Simulation summary

With LAK on r2SCAN geometries, we obtain for a Zn atom (bonded to 4 O; 3.98 Å from the defect) at an O vacancy (charge +2; the missing O was bonded to 3 Ga; nearest metals Ga at 2.5 Å, Ga at 2.6 Å, Ga at 2.8 Å, Zn at 3.5 Å and Ga at 3.6 Å) in In-Ga-Zn oxide (amorphous, 1:2:1 metal atomic ratio) (remark: such values missed their lab check; a learned potential made the glass; includes a lasting rearrangement of the glass) a quadrupole coupling C_Q of ⁶⁷Zn of -17.7 MHz.
Calculations on a Zn atom (neighbours O at 1.90, 1.98, 1.99 and 2.20 Å; nearest metal Zn at 3.06 Å; 2.6 Å from the defect) at interstitial H (charge +1; as a hydroxyl; nearest metals Zn at 2.6 Å, In at 2.6 Å, In at 2.7 Å, Zn at 2.9 Å and Zn at 3.1 Å) in low-density a-InGaZnO4 (ρ = 5.24 g/cm³) with LAK on r2SCAN geometries (remark: such values missed their lab check; a learned potential made the glass) yield a quadrupole coupling C_Q of ⁶⁷Zn of 29.1 MHz and a field-gradient asymmetry η of 0.05.
With HSE06 on r2SCAN geometries, we obtain for a Zn atom (bonded to 4 O; 3.77 Å from the defect) at an O vacancy holding one H (charge +1; as H on metal; the missing O was bonded to 2 In and 1 Ga; nearest metals In at 2.1 Å, In at 2.4 Å, Zn at 2.6 Å, Ga at 2.7 Å and Zn at 3.1 Å) in In-Ga-Zn oxide (amorphous, 2:1:1 metal atomic ratio) (remark: such values missed their lab check; a learned potential made the glass) a quadrupole coupling C_Q of ⁶⁷Zn of -23.2 MHz.
With LAK on r2SCAN geometries, we obtain for a Zn atom (bonded to 4 O at 1.86 to 2.12 Å) in In-Ga-Zn oxide (amorphous, 4:2:3 metal atomic ratio) (defect-free, quenched sample 4) (remark: such values missed their lab check; a learned potential made the glass) a quadrupole coupling C_Q of ⁶⁷Zn of -30.2 MHz.
With HSE06 on r2SCAN geometries, we obtain for a Zn atom (with a share of the trapped electrons; neighbours O at 1.93, 1.95 and 2.08 Å; nearest metal Zn at 2.44 Å; 1.69 Å from the defect) at an O vacancy holding one H (charge -1; as H on metal; the missing O was bonded to 4 Zn; nearest metals Zn at 1.3 Å, Zn at 1.7 Å, Zn at 1.7 Å, Zn at 2.8 Å and In at 3.3 Å) in non-crystalline In-Zn oxide of metal composition In:Zn = 1:3 (remark: such values missed their lab check; a learned potential made the glass; it may ionize in a larger cell; metals trap two of the electrons, and in HSE06 such forms are almost never as stable as charge +1; includes a lasting rearrangement of the glass; the sign means little, as η is near 1) a quadrupole coupling C_Q of ⁶⁷Zn of 25.6 MHz and a field-gradient asymmetry η of 0.92.
With r²SCAN, we obtain for a Zn atom (bonded to 4 O; 2.82 Å from the defect) at an O vacancy (charge +2; the missing O was bonded to 3 In and 1 Ga; nearest metals Ga at 2.1 Å, In at 2.5 Å, In at 2.5 Å, In at 2.6 Å and Zn at 2.8 Å) in amorphous In-Ga-Zn oxide (In:Ga:Zn = 4:1:1) (remark: such values missed their lab check; a learned potential made the glass) a quadrupole coupling C_Q of ⁶⁷Zn of 28.8 MHz and a field-gradient asymmetry η of 0.60.
Calculations on a Zn atom (bonded to 4 O; 3.10 Å from the defect) at interstitial H (charge -1; as H on metal; nearest metals Zn at 1.7 Å, Zn at 1.7 Å, Zn at 2.8 Å, Ga at 2.8 Å and Zn at 3.1 Å) in non-crystalline Ga-Zn oxide of metal composition Ga:Zn = 1:2 with HSE06 on r2SCAN geometries (remark: such values missed their lab check; a learned potential made the glass; usually not the lowest form at this charge) yield a quadrupole coupling C_Q of ⁶⁷Zn of -25.4 MHz.
With LAK on r2SCAN geometries, we obtain for a Zn atom (bonded to 4 O at 1.94 to 2.01 Å) in non-crystalline Ga-Zn oxide of metal composition Ga:Zn = 2:1 (defect-free, quenched sample 2) (remark: such values missed their lab check; a learned potential made the glass) a quadrupole coupling C_Q of ⁶⁷Zn of 18.6 MHz.
With HSE06 on r2SCAN geometries, we obtain for a Zn atom (with a share of the trapped electrons; neighbours O at 1.96, 2.00 and 2.08 Å; nearest metal Zn at 2.58 Å; 5.12 Å from the defect) at interstitial H (charge -1; as a hydroxyl; nearest metals Zn at 2.5 Å, In at 2.5 Å, Zn at 2.6 Å, Zn at 2.6 Å and In at 2.7 Å) in In-Ga-Zn oxide (amorphous, 1:1:4 metal atomic ratio) (remark: such values missed their lab check; a learned potential made the glass; it may ionize in a larger cell; metals trap two of the electrons, and in HSE06 such forms are almost never as stable as charge +1; includes a lasting rearrangement of the glass) a quadrupole coupling C_Q of ⁶⁷Zn of 22.2 MHz and a field-gradient asymmetry η of 0.78.
With r²SCAN, we obtain for a Zn atom (bonded to 4 O; 3.93 Å from the defect) at an O vacancy holding one H (charge +1; as H on metal; the missing O was bonded to 4 In; nearest metals In at 2.1 Å, In at 2.2 Å, In at 2.8 Å, Zn at 3.2 Å and In at 3.2 Å) in non-crystalline In-Zn oxide of metal composition In:Zn = 1:1 (remark: such values missed their lab check; a learned potential made the glass; includes a lasting rearrangement of the glass) a quadrupole coupling C_Q of ⁶⁷Zn of 27.7 MHz and a field-gradient asymmetry η of 0.75.
Calculations on a Zn atom (bonded to 4 O; to 5 O without the defect; 1.60 Å from the defect) at an O vacancy (charge 0; the missing O was bonded to 1 Ga and 2 Zn; nearest metals Ga at 1.5 Å, Zn at 1.6 Å, Zn at 1.7 Å, Zn at 3.2 Å and Ga at 3.3 Å) in In-Ga-Zn oxide (amorphous, 1:1:2 metal atomic ratio) with LAK on r2SCAN geometries (remark: such values missed their lab check; a learned potential made the glass) yield a quadrupole coupling C_Q of ⁶⁷Zn of 21.9 MHz.
Calculations on a Zn atom (bonded to 5 O; 2.37 Å from the defect) at interstitial H (charge +1; as a hydroxyl; nearest metals Zn at 2.3 Å, Zn at 2.4 Å, Zn at 2.4 Å, Zn at 2.5 Å and Zn at 2.9 Å) in non-crystalline In-Zn oxide of metal composition In:Zn = 1:5 with HSE06 on r2SCAN geometries (remark: such values missed their lab check; a learned potential made the glass; includes a lasting rearrangement of the glass) yield a quadrupole coupling C_Q of ⁶⁷Zn of 20.2 MHz.
Calculations on a Zn atom (bonded to 4 O; 2.76 Å from the defect) at an O vacancy holding two H (charge 0; as two H on metals; the missing O was bonded to 1 Ga and 3 Zn; nearest metals Ga at 1.9 Å, Zn at 2.0 Å, Zn at 2.0 Å, Zn at 2.3 Å and Ga at 3.4 Å) in In-Ga-Zn oxide (amorphous, 1:3:6 metal atomic ratio) with HSE06 on r2SCAN geometries (remark: such values missed their lab check; a learned potential made the glass) yield a quadrupole coupling C_Q of ⁶⁷Zn of 37.1 MHz.
Calculations on a Zn atom (bonded to 3 O; 3.78 Å from the defect) at interstitial H (charge +1; as a hydroxyl; nearest metals Zn at 2.4 Å, Zn at 2.6 Å, Zn at 2.6 Å, Zn at 3.0 Å and Ga at 3.0 Å) in non-crystalline Ga-Zn oxide of metal composition Ga:Zn = 1:5 with HSE06 on r2SCAN geometries (remark: such values missed their lab check; a learned potential made the glass) yield a quadrupole coupling C_Q of ⁶⁷Zn of 47.5 MHz.
With HSE06 on r2SCAN geometries, we obtain for a Zn atom (bonded to 4 O; 3.92 Å from the defect) at an O vacancy (charge 0; the missing O was bonded to 2 In, 1 Ga and 1 Zn; nearest metals Ga at 1.7 Å, Zn at 1.7 Å, In at 2.5 Å, In at 3.0 Å and Ga at 3.5 Å) in In-Ga-Zn oxide (amorphous, 5:1:3 metal atomic ratio) (remark: such values missed their lab check; a learned potential made the glass) a quadrupole coupling C_Q of ⁶⁷Zn of 21.2 MHz.
With r²SCAN, we obtain for a Zn atom (with a share of the trapped electrons; neighbours O at 1.98, 1.98 and 2.29 Å; nearest metal Zn at 2.51 Å; 2.93 Å from the defect) at interstitial H (charge -1; as a hydroxyl; nearest metals Ga at 2.3 Å, Zn at 2.5 Å, Zn at 2.8 Å, Zn at 2.9 Å and Zn at 3.0 Å) in non-crystalline Ga-Zn oxide of metal composition Ga:Zn = 1:1 (remark: such values missed their lab check; a learned potential made the glass; metals trap two of the electrons, and in HSE06 such forms are almost never as stable as charge +1; includes a lasting rearrangement of the glass) a quadrupole coupling C_Q of ⁶⁷Zn of 23.9 MHz and a field-gradient asymmetry η of 0.56.
Calculations on a Zn atom (neighbours O at 1.94, 1.99 and 2.14 Å; H at 1.58 Å; nearest metal Zn at 2.77 Å; 1.58 Å from the defect) at an O vacancy holding one H (charge -1; as H on metal; the missing O was bonded to 2 In and 2 Zn; nearest metals Zn at 1.8 Å, In at 2.0 Å, Zn at 2.3 Å, In at 2.7 Å and In at 3.7 Å) in In-Ga-Zn oxide (amorphous, 5:1:6 metal atomic ratio) with HSE06 on r2SCAN geometries (remark: such values missed their lab check; a learned potential made the glass; it may ionize in a larger cell; metals trap two of the electrons, and in HSE06 such forms are almost never as stable as charge +1) yield a quadrupole coupling C_Q of ⁶⁷Zn of 24.9 MHz and a field-gradient asymmetry η of 0.67.
With LAK on r2SCAN geometries, we obtain for a Zn atom (bonded to 4 O at 1.91 to 2.14 Å) in amorphous In-Ga-Zn oxide (In:Ga:Zn = 1:3:2) (defect-free, quenched sample 5) (remark: such values missed their lab check; a learned potential made the glass) a quadrupole coupling C_Q of ⁶⁷Zn of 30.6 MHz.
With HSE06 on r2SCAN geometries, we obtain for a Zn atom (neighbours O at 1.98, 2.00 and 2.02 Å; H at 1.59 Å; nearest metal In at 2.87 Å; 1.59 Å from the defect) at an O vacancy holding one H (charge +1; as H on metal; the missing O was bonded to 1 In and 2 Zn; nearest metals Zn at 2.0 Å, Zn at 2.2 Å, In at 2.5 Å, Zn at 3.0 Å and In at 3.1 Å) in In-Ga-Zn oxide (amorphous, 2:1:3 metal atomic ratio) (remark: such values missed their lab check; a learned potential made the glass) a quadrupole coupling C_Q of ⁶⁷Zn of -22.7 MHz and a field-gradient asymmetry η of 0.34.